Calculations on osmium on the tin site in rutile stannic oxide (charge +3, spin 1/2, about D2h symmetry, nucleus: Os with 6 O at 1.85 to 1.89 Å, part of the defect and with the most spin) with PBEsol on HSE06 geometries (remark: transition-metal guests' couplings missed their lab check; the orbital term is left out, and may be large; the isotropic part lacks core polarization) yield a ¹⁸⁹Os anisotropic hyperfine parameter b (A∥ = a + 2b) of -66.2 MHz.

Calculations on osmium on the gallium site in zincblende gallium(III) phosphide (No. 216) (charge 0, spin 1/2, about C3v symmetry, nucleus: Os with 4 P at 2.27 to 2.30 Å, part of the defect and with the most spin) with HSE06 (remark: transition-metal guests' couplings missed their lab check; the orbital term is left out, and may be large; the isotropic part lacks core polarization; in a test radical the isotropic part was over 25% off the all-electron value) yield a ¹⁸⁹Os anisotropic hyperfine parameter b (A∥ = a + 2b) of 92.6 MHz.